First-principles data

Task: estimate the PET-OMat-S (machine-learned potential) result for Cs2Ge2Br3I3 (space group Cm) (-2.4% biaxial strain in the (001) plane).
Answer: ΔE vs. the undeformed cell 3.535 meV/atom and mean in-plane normal stress in the tension-positive convention -0.569 GPa

Q: What does PET-MAD-S 1.6+D3(BJ) (machine-learned potential) give for BiSb3SeTe5 (space group Cm) (-3% biaxial strain in the (001) plane)?
A: The ΔE vs. the undeformed cell is 12.66 meV/atom and the mean in-plane normal stress in the tension-positive convention is -2.159 GPa.

Task: estimate the PET-MAD-S 1.6+D3(BJ) (machine-learned potential) result for GaIn5P2Sb4 (space group Cm) (-1% biaxial strain in the (001) plane).
Answer: ΔE vs. the undeformed cell 1.910 meV/atom and mean in-plane normal stress in the tension-positive convention -1.052 GPa

Q: What does PET-OMat-S (machine-learned potential) give for a freestanding sheet of Fe2AsI (+1% uniaxial strain in its plane, at right angles to a shortest lattice vector, other dimensions held)?
A: The ΔE vs. the undeformed cell is 0.436 meV/atom and the uniaxial membrane stress (negative in compression) is 0.425 N/m.

Q: What does LDA give for ZnMgSe2 (space group R3m) (+1.5% biaxial strain in the (0001) plane)?
A: The ΔE vs. the undeformed cell is 3.292 meV/atom and the mean in-plane normal stress in the tension-positive convention is 1.571 GPa.

Task: estimate the r²SCAN result for Sn3Si2 (space group Cm) (-3% biaxial strain in the (001) plane).
Answer: ΔE vs. the undeformed cell 19.80 meV/atom and mean in-plane normal stress in the tension-positive convention -3.810 GPa

Task: estimate the GGA-PBEsol result for trigonal Te (-0.75% biaxial strain in the (10-10) plane).
Answer: ΔE vs. the undeformed cell 0.765 meV/atom and mean in-plane normal stress in the tension-positive convention -0.491 GPa

Q: What does r²SCAN give for Ge3Si (space group P3m1) (-1.5% biaxial strain in the (0001) plane)?
A: The ΔE vs. the undeformed cell is 6.970 meV/atom and the mean in-plane normal stress in the tension-positive convention is -3.144 GPa.

Task: estimate the PET-OMAD-S (machine-learned potential) result for Zr2Hf5N7 (space group C2/m) (+2% biaxial strain in the (010) plane).
Answer: ΔE vs. the undeformed cell 12.94 meV/atom and mean in-plane normal stress in the tension-positive convention 8.747 GPa

Q: What does GGA-PBEsol give for In6Se7 (space group P21/m) (+1.6% uniaxial strain along [010])?
A: The ΔE vs. the undeformed cell is 1.152 meV/atom and the uniaxial tensile stress (negative in compression) is 0.915 GPa.

Q: What does GGA-PBE give for SiGe7 (space group Pmm2) (+0.75% shear strain between [100] and [010])?
A: The ΔE vs. the undeformed cell is 0.084 meV/atom and the shear stress is 0.236 GPa.

Q: What does LDA give for corundum-type In2O3 (+3% shear strain between [1-100] and [0001])?
A: The ΔE vs. the undeformed cell is 2.193 meV/atom and the shear stress is 1.844 GPa.

Task: estimate the SevenNet-0 (machine-learned potential) result for Hf2ZrTiO8 (space group Cm) (-2% biaxial strain in the (010) plane).
Answer: ΔE vs. the undeformed cell 11.19 meV/atom and mean in-plane normal stress in the tension-positive convention -6.727 GPa

Task: estimate the r²SCAN result for Heusler TiFe2Sn (space group Fm-3m) (-1.6% biaxial strain in the (001) plane).
Answer: ΔE vs. the undeformed cell 9.525 meV/atom and mean in-plane normal stress in the tension-positive convention -6.929 GPa

Q: What does AM05 give for Hg2SeTe (space group P-4m2) (-4.5% uniaxial strain along [001])?
A: The ΔE vs. the undeformed cell is 4.199 meV/atom and the uniaxial tensile stress (negative in compression) is -0.903 GPa.

Q: What does EAM (force field) give for PdCo (space group R-3m) (-0.75% biaxial strain in the (10-10) plane)?
A: The ΔE vs. the undeformed cell is 1.322 meV/atom and the mean in-plane normal stress in the tension-positive convention is -2.128 GPa.